Calculated properties

## MgZnO₂ (Pmc2₁), Ag_Mg center, 1 out of 8
DFT (r2SCAN) results
total spin moment per cell: 1 Bohr magnetons
largest atomic spin magnetic moment: 0.318 Bohr magnetons

## TiAlO₃ (R-3), Zr_Ti center, 1 out of 8
HSE03 results
total spin moment per cell: 8 Bohr magnetons
largest atomic spin magnetic moment: 0.898 Bohr magnetons

## pyrochlore yttrium hafnate, In_Hf center, 1 out of 8
DFT (PBE) results
total spin moment per cell: 0.995 Bohr magnetons
largest atomic spin magnetic moment: 0.101 Bohr magnetons

## SnSiO₄ (C222₁), V_Si[0] center, 24-atom simulation cell
PW91 results
total spin moment per cell: 4 Bohr magnetons
largest atomic spin magnetic moment: 1.048 Bohr magnetons

## zinc-blende SiSn, V_Sn[0] center, 32-atom simulation cell
DFT (r2SCAN) results
remark: doubtful: the moment doesn't fit the electron count, so bands are partly filled on this k-mesh
total spin moment per cell: 0.672 Bohr magnetons
largest atomic spin magnetic moment: 0.027 Bohr magnetons

## Sr₅CdO₆ (Pmmm), V_Sr[0] center (site 1 of 3), 24-atom simulation cell
DFT (PBEsol) results
total spin moment per cell: 2.001 Bohr magnetons
largest atomic spin magnetic moment: 0.242 Bohr magnetons

## β-Li3PO4 (Pmn21), Si substituting for P, 1 in 4
WC results
total spin moment per cell: 1 Bohr magnetons
largest atomic spin magnetic moment: 0.220 Bohr magnetons

## TiNbCo4 (F-43m), neutral Ti vacancy, 24-atom cell
DFT (r2SCAN) results
remark: doubtful
total spin moment per cell: 19.98 Bohr magnetons